bare (100)-oriented MgO surface, one impact of a neutral 15 eV Ar atom, incident along the normal, aimed at a point 0.1 Å from the highest Mg atom, on a line that passes 0.10 Å from Mg at the top and 0.09 Å from O 2.1 Å below the top, slab at 0 K, depths below the host's highest atom, negative above it / r2SCAN molecular dynamics (remark: the total energy wasn't well conserved; one trajectory, not a mean) / kinetic energy carried by the projectile 1.3 fs into the trajectory: 15.03 eV / kinetic energy carried by the projectile 8.9 fs into the trajectory: 15.07 eV / kinetic energy carried by the projectile 16.5 fs into the trajectory: 15.05 eV / kinetic energy carried by the projectile 24.2 fs into the trajectory: 14.21 eV / kinetic energy carried by the projectile 34.6 fs into the trajectory: 3.72 eV / kinetic energy carried by the projectile 75.4 fs into the trajectory: 1.18 eV
aluminium nitride, W dopant on an Al site (WAl), charge +1, spin 1, about C3v symmetry, nucleus: N with 3 Al at 1.91 Å and 1 W at 2.09 Å, 2.09 Å from the atom with the most spin / HSE06 / ¹⁴N A-tensor eigenvalue of smallest magnitude: -1.37 MHz / ¹⁴N A-tensor eigenvalue of intermediate magnitude: -1.37 MHz / ¹⁴N HFC tensor principal value of greatest magnitude: -5.12 MHz / core spin-polarisation contribution to the ¹⁴N Fermi contact term: -1.06 MHz
gaseous ZrCl(OEt), name: chloro(ethoxo)zirconium / G0W0@ωB97X-D3(BJ)//ωB97X-D3(BJ) (remark: not checked against measurements; a ground state's spin is unsure) / electron binding energy of occupied level 1, numbered downward from the highest with degenerate levels taken together: 6.8 eV / electron binding energy of occupied level 2, numbered downward from the highest with degenerate levels taken together: 7.0 eV / electron binding energy of occupied level 3, numbered downward from the highest with degenerate levels taken together: 11.0 eV / electron binding energy of occupied level 4, numbered downward from the highest with degenerate levels taken together: 11.4 eV / electron binding energy of occupied level 5, numbered downward from the highest with degenerate levels taken together: 12.0 eV / electron binding energy of occupied level 6, numbered downward from the highest with degenerate levels taken together: 13.8 eV
IrSi in Pnma, interstitial Ru / r2SCAN (remark: not checked against measurements) / heat of solution of Ru from bulk ruthenium: 2.30 eV
one K atom on free-standing monolayer 1H-MoS2 with O in place of both S atoms of one column, where it lands, in a periodic sheet of 81 atoms / HSE06+rVV10 on r2SCAN+rVV10 geometries (remark: the spin state depends on the k-mesh) / HOMO level, with the atom-side vacuum level as zero: -3.78 eV / energy of the lowest unoccupied state referenced to the atom-side vacuum level: -3.48 eV
bare Cu2O(111), surface O atom (bonded to 3 Cu, and to Si of the adsorbate; level with the adsorbate-free surface's top heavy atom) beside reacted SiHCl3 (split into Cl2HSi (on Cu and O) and Cl (on Cu)), coverage 0.81 per nm² / HSE06 ΔSCF on r2SCAN+rVV10 geometries (remark: its lab check passed, but had no case like this; another termination may be more stable; the surface is metastable, as it has a lower form; includes a rearrangement of the slab; other products may be lower) / O 1s binding energy (referenced to the vacuum level of the adsorbate-free surface, calibrated to one measured line): 537.39 eV / O 1s binding energy shift relative to the substrate peak: 1.72 eV
subsurface interstitial N under the ferromagnetic Co(0001) surface, the most weakly bound atom of an adsorbed layer of 4.2 N atoms/nm² (2 per cell), with the others left on the surface, most stable site up to 2.15 Å deep / r2SCAN+rVV10 on rescaled rev-vdW-DF2 geometries (remark: the same calculation in rev-vdW-DF2 missed its lab check on pure metals) / ΔE vs. N(ads): 0.83 eV
amorphous SiO2 with a surface Si-CH3 density of 4.1 nm⁻², etch step (*O)2Si(CH3)2 + H2O(g) → (*O)2Si(CH3)(OH) + CH4(g) (H2O replacing CH3), central Si with r(Si–O) = 1.64, 1.65 Å and r(Si–C) = 1.84, 1.85 Å before reaction, scissile bond 1.85 Å, A_cell = 1.45 nm² / HSE06-D3(BJ)//r2SCAN+rVV10 (remark: not checked against measurements; one patch of a glass that a learned potential made; one site of one small amorphous model) / E_ads of the reactant (negative if bound): -0.41 eV
the aqueous cleavage of the Si-O bond of SiF3-OSi(OH)3 (a cluster model of SiO2) by water (helped by acetic acid), 3 further explicit waters, etchant at 1 mol/L, associative path / PBE0-D3(BJ)/SMD//B3LYP-D4 (remark: this method missed its lab check; a lower path may exist) / Gibbs energy of activation at 25 °C taken as the largest increase from the reactants or any preceding minimum: 37.3 kJ mol⁻¹ / log10 of the pseudo-first-order Eyring rate constant per bond in s⁻¹ at 25 °C and 1 mol/L etchant: 6.3
amorphous In-Ga-Zn oxide (In:Ga:Zn = 1:1:2), O atom (bonded to 1 Ga and 2 Zn; 3.30 Å from the defect) at an O vacancy with one H 3.4 Å away (charge -1; as H on metal; the missing O was bonded to 1 Ga and 3 Zn; the metals nearest to the vacant site are Zn at 1.5 Å, Ga at 1.6 Å, Zn at 2.8 Å, Zn at 3.3 Å and Zn at 3.4 Å) / LAK on r2SCAN geometries (remark: such values missed their lab check; a learned potential made the glass; metals trap two of the electrons, and in HSE06 such forms are almost never as stable as charge +1) / C_Q(¹⁷O): 4.80 MHz
(CH3)3CN-precovered Mo(321) (3.0 (CH3)3CN per nm²) with adsorbed CHOH, simulation cell of 1.67 nm² in the surface plane / RPBE//rev-vdW-DF2 (remark: the same calculation in rev-vdW-DF2 missed its lab check on clean surfaces; the layer rearranges into a lower form than its reference; the search may have missed a lower arrangement of the layer; the clean surface's cell may differ in width) / change in adsorption energy relative to the clean surface (positive = weaker binding): 0.49 eV
amorphous SiBCN with 8% H (modelled as Si28B24N54C8H10), reaction B-C + HBr → B-Br + H-C of one molecule with one B-C bond, at one 1.61 Å bond picked for a low transition state and for a low product, with the attacked B bonded to 2 N and 1 C, and the leaving C to 4 B at angles of 109°, 111° and 118° to the bond / rev-vdW-DF2 on r2SCAN+rVV10 geometries (remark: barely checked against measurements; the glass is a bond-switching model; this glass's gap and easiest reactions may be those of defects; probably about 0.2 eV too low, to judge by coupled cluster on molecules) / E(TS) − E(free molecule) − E(empty glass): 1.38 eV / reaction barrier measured from the molecule's most stable state beside the bond: 2.15 eV
SiO2 on Si0.75Ge0.25(001) strained to Si, Si atom (bonded to 4 O at 1.61 to 1.63 Å; 5.2 Å from the defect's centre; 1.4 Å into the amorphous SiO2 from the interface) at interstitial H (charge 0; spin moment 1 μB; 0.9 Å into the amorphous SiO2 from the interface) in a stack / HSE06 ΔSCF (remark: atoms' shifts narrowly missed their lab check; one small model of the interface; the alloy is an ordered stand-in; the mean of any spin-split line; the frozen core made Si's shifts 12% too large in test molecules; includes this model's interface dipole) / Si 2p XPS chemical shift relative to the average binding energy inside defect-free Si0.75Ge0.25: 3.71 eV
interstitial hydrogen near the interface between SiO2 and Ge(001), on the a-SiO2 side, 5.6 Å from interface 2, bonds: 1 O at charge +1, 1 Si at charge -1 / r2SCAN (remark: one site in one model; one charge is only metastable; its depth differs with its charge; the same calculation in HSE06 missed its lab check) / defect level (+1/0) above EV of germanium: 1.72 eV / defect level (+1/-1) above EV of germanium: 0.78 eV
SiH2I2 adsorbed on Si-terminated NbSi2(10-12) with 13.7 × 10¹⁴ atoms/cm² of predeposited Si, simulation cell of 1.53 nm² in the surface plane / rev-vdW-DF2 (remark: this method missed its lab check on clean surfaces; the layer has a lower arrangement that the search missed) / adsorption energy (negative values indicate binding): -0.66 eV
clean Al(111) surface, C atom (in C2H5; bonded to 3 H and C) of reacted GaEt3 (split into C4H10Ga (on Al) and C2H5 (on Al)), surface concentration Γ = 0.91 nm⁻² / r2SCAN ΔSCF on r2SCAN+rVV10 geometries (remark: its lab check passed, but had no case like this; other products may be lower) / C 1s binding energy (referenced to the Fermi level, calibrated to one measured line): 284.42 eV
a-GaZnO (Ga:Zn = 2:1), O atom (bonded to 2 Ga and 1 Zn; 2.20 Å from the defect) at an O vacancy (charge 0; the missing O was bonded to 2 Ga and 1 Zn; nearest metals Ga at 1.6 Å, Zn at 1.8 Å, Ga at 2.3 Å, Ga at 2.5 Å and Zn at 3.4 Å) / HSE06 on r2SCAN geometries (remark: such values missed their lab check; a learned potential made the glass) / C_Q(¹⁷O): 4.53 MHz
amorphous InGaZnO4 with 6.9 OH per nm², reaction O-Hf(NEtMe)3* + H2O → O-Hf(NEtMe)2(OH)* + HNEtMe (co-reactant's ligand exchange; following O-H* + Hf(NEtMe)4 → O-Hf(NEtMe)3* + HNEtMe; the grafted Hf is bonded to two O of the surface), 1.16 nm² cell / RPBE//r2SCAN+rVV10 (remark: not checked against measurements; one patch of a glass that a learned potential made; the reference surface relaxed to a lower form) / reactant adsorption energy (negative if bound): -0.30 eV / net reaction energy including product desorption, from separated reactants to separated products: -0.96 eV / energy of the separated products relative to the separated reactants, at the best site found: -1.39 eV / ΔE_rxn from the separated reactants to the adsorbed products, prior to desorption: -0.72 eV / desorption energy of the gas-phase product: -0.24 eV
hydroxylated hexagonal La2O3(0001) (10.0 OH/nm²), surface O atom (bonded to 2 H and 2 La; donating an H bond to F, donating an H bond to O; 0.1 Å above the adsorbate-free surface's top heavy atom) beside reacted HF (split into F (on La) and H (on O)), surface concentration Γ = 0.83 nm⁻² / r2SCAN on r2SCAN+rVV10 geometries (remark: one of several forms of this termination; the surface is metastable, as it has a lower form; other products may be lower; a little less sure, as it converged slowly) / net Bader charge of the core-ionized oxygen atom, core-hole charge included: -0.87 e
nickel disilicide in Fm-3m, #225, Pt dopant on a Ni site (PtNi), chemical-potential range limited by precipitation of the pure elements or by vacancies forming spontaneously, without other compounds as competing phases / PBEsol on r2SCAN geometries (remark: not checked against measurements) / defect formation energy of dissolved Pt, Ni-rich chemical potentials, bulk Pt reference: 0.12 eV / defect formation energy of dissolved Pt, Si-rich chemical potentials, bulk Pt reference: -1.24 eV
elementary reaction SiCl4* → SiCl3* + Cl* on Si-terminated WSi2(112) (tetragonal phase) at a preadsorbed Si coverage of 14.5 nm⁻², simulation cell of 1.24 nm² in the surface plane / harmonic transition-state theory on optB88-vdW//rev-vdW-DF2 (remark: the same calculation in rev-vdW-DF2 missed its lab check on clean surfaces' barriers; the search may have missed a lower arrangement of the layer; the saddle is mainly another motion than the bond's breaking) / log10 of the reaction probability per gas-surface collision at 300 °C: -3.0
atomic P adsorbed on Rh(100) / optB88-vdW//rev-vdW-DF2 (remark: the same calculation in rev-vdW-DF2 missed its lab check) / ΔE_form (ref. PH3(g) and H2(g)): -2.86 eV
N-on-O substitutional defect near the amorphous Al2O3/amorphous InGaZnO4 heterointerface, layer: amorphous Al2O3, distance from interface 2: 1.4 Å, bonded atoms: 3 Al / HSE06 (remark: one site in one model) / total spin magnetic moment (q = +4): 1 μB / distance from the N atom to its nearest bonded neighbor, O, in the +4 charge state: 1.308 Å / atomic charge of N in the intrinsic atomic orbital basis, charge state +4: 0.14 e / largest atomic Hirshfeld spin population, on N, charge state +4: 0.65 μB
antipolar o-Hf0.25Zr0.75O2 (Pbca) with Si substituted at 3.12% of the cation sites, unstressed, disorder represented by a single Zr24Hf7SiO64 quasirandom cell / PBEsol (remark: not checked against measurements) / smallest pseudocubic lattice constant: 5.004 Å / intermediate edge length of the pseudocubic cell: 5.064 Å / longest pseudocubic lattice parameter: 5.224 Å
reaction Ni(tmeda)Cl2* → Ni(CH3N(CH3)CH2CHN(CH3)CH3)Cl2* + H* on Al/Ni-terminated NiAl(110) precovered with 21.9 Ni per nm², 1.64 nm² cell, tmeda: tetramethylethylenediamine / harmonic transition-state theory on RPBE//rev-vdW-DF2 (remark: may include the slab's own magnetism; the program warned about an electronic state; an adsorbed state may be short-lived; the barrier may be too low, as DFT didn't follow the whole path; may be too fast, as any rise to the separated fragments isn't counted; may be bound too weakly, as this method favours another spin) / lg(k_fwd/s⁻¹) at 200 °C: -1.9 / lg(k_fwd/s⁻¹) at 300 °C: 0.7 / lg(k_fwd/s⁻¹) at 400 °C: 2.6
zinc-blende InP in F-43m, K on In's site, charge -2, K relaxed off the site, no free-carrier scattering, 1e20 defects/cm³ / r2SCAN + T-matrix and Boltzmann transport (remark: this method missed its lab check on dopants that give free carriers) / lattice thermal conductivity κL at 300 K in the mass-only approximation for defect scattering: 37.6 W/mK
zinc-blende GaAs in F-43m, Fe on Ga's site, in its lowest form at each charge / r2SCAN / Ω_rel at q = 0: -0.8 Å3 / dE_f/dε for biaxial strain in the (001) plane, tension positive, q = 0: 4 meV/% / ∂E_form/∂ε for [110] uniaxial loading with free lateral relaxation, tensile strain positive, charge 0: 2 meV/%
θ-Al2O3 in C2/m, Hf on Al's site next to Si on Al's site, charge +1, spin 1/2, on the Al site with 4 O at a mean 1.77 Å and the Al site with 6 O at a mean 1.93 Å, about Cs symmetry, nucleus: O with 3 Al at 1.78 to 1.84 Å, 3.14 Å from the atom with the most spin / r2SCAN on HSE06 geometries (remark: this charge is never the stable one) / oxygen-17 quadrupole coupling constant (QCC): 3.32 MHz / spin density integrated over the atom's Voronoi cell: 0.085 electrons
diffusion of Mg along the Cu(111)–α-quartz SiO2(0001) coincidence boundary, SiO2 being O-terminated, 4:1 supercell match, relative rotation 0°, with the strain (2.8% and 2.8%) applied to SiO2 / r2SCAN (remark: this method missed its lab check; an idealized interface; the defect probably lies lower away from the interface) / diffusion activation energy along [-101], including any defect formation: 1.67 eV
gallium mononitride in P6_3mc, #186, gallium recoil atom, wurtzite phase, 42.8 eV PKA bonded to 4 N, 192 atoms, T = 0 K, launched ~3° off [0001] and 3° off the vector to a bonded neighbor, aimed to miss the N atom 1.9 Å ahead by 0.1 Å, one MD run / r2SCAN molecular dynamics / E_kin of the PKA at 5.17 fs: 36.87 eV / E_kin of the PKA at 8.34 fs: 24.86 eV / E_kin of the PKA at 11.91 fs: 15.69 eV / E_kin of the PKA at 17.6 fs: 11.39 eV / E_kin of the PKA at 25.89 fs: 7.89 eV / E_kin of the PKA at 38.15 fs: 0.84 eV
adsorbed H2 reacting with adsorbed Cl to give adsorbed HCl plus adsorbed H on the Al/Ir-terminated (110) surface of IrAl precovered with 7.8 Cl per nm², simulation cell of 1.02 nm² in the surface plane / rev-vdW-DF2 (remark: this method missed its lab check on clean surfaces' barriers; the layer rearranges into a higher form than its reference, and a lower one may exist; the clean surface's value is doubtful; it binds differently on the clean surface) / ΔETS relative to the clean surface (gas-phase reference for both): 0.79 eV
transition state in the aqueous oxidation of the Ge-H bond of GeH2(SiH3)-H (a cluster model of SiGe) by peracetic acid with HF, 3 further explicit waters, etchant at 1 mol/L, its parts already together, one-step oxidation; at this point: Ge-O forms, H-O forms, Ge-H breaks and O-O breaks / ωB97M-V/SMD//B3LYP-D4 (remark: probably too high, as this functional overestimates saddles with a long O-O bond) / WBI of the Ge–H bond to the leaving group: 0.67 / IAO charge on the central Ge atom: 0.28 e / leaving-hydrogen IAO charge: 0.02 e / Wiberg bond order (WBO) of the forming germanium–oxygen bond: 0.12